| Compound | Case | Theory | Remark | q (E_VBM ≤ EF ≤ E_CBM, Si0.75Ge0.25) [e] |
|---|---|---|---|---|
| Si dangling bond (backed by three Si) with Sb in place of the Si near the interface of SiO2 on Si0.75Ge0.25(001) strained to Si | 0.8 Å into the Si0.75Ge0.25 from interface 2 | r²SCAN | one site in one model; shallow levels aren't counted | 0.00 |
| regular Hf atom (as a self-trapping site) near the interface of HfO2/SiO2 on Si0.75Ge0.25(001) strained to Si | 2.8 Å into the amorphous HfO2 from interface 3, the second interface of SiO2 with HfO2, at a site bonded to 5 O | r²SCAN | one site in one model; shallow levels aren't counted | 0.00 |